{"compound": "Ca+Hf co-substituted GaN in the zinc blende structure (cation site fractions: Ca 25%, Hf 25%)", "system": "stress-free, one quasi-random Ga24Ca12Hf12N48 cell", "method": "HSE06 on r²SCAN+rVV10 geometries", "remark": "not checked against measurements", "energy referenced to the wurtzite polymorph [meV per formula unit]": 108.4}
{"compound": "(Mg, Si) co-doped layered hexagonal AlN with 16.7% Mg and 16.7% Si on the cation sites, layers held flat", "system": "stress-free, one quasi-random Al32Mg8Si8N48 cell", "method": "HSE06 on r²SCAN+rVV10 geometries", "remark": "not checked against measurements", "energy referenced to the wurtzite polymorph [meV per formula unit]": 240.4}
{"compound": "Zn+W co-substituted AlN in the zinc blende structure (cation site fractions: Zn 25%, W 8.33%)", "system": "stress-free, one quasi-random Al32Zn12W4N48 cell", "method": "r²SCAN+rVV10", "remark": "not checked against measurements", "energy referenced to the wurtzite polymorph [meV per formula unit]": -33.4}
{"compound": "rock salt GaN with Lu on 41.7% of the cation sites", "system": "stress-free, one quasi-random Ga28Lu20N48 cell", "method": "DFT (r2SCAN)", "remark": "the same calculation in r2SCAN+rVV10 missed its lab check", "energy referenced to the wurtzite polymorph [meV per formula unit]": 349.5}